Calculated properties

| formula | case | functional | remark | lowest optical phonon frequency at Γ (imaginary shown as negative) [1/cm] |
|---|---|---|---|---|
| AuCu I | (001) biaxial strain, ε = -1% | EAM (force field) | doubtful: it relaxed to a cell whose proportions differ from the given one's by over 8% | 132.6 |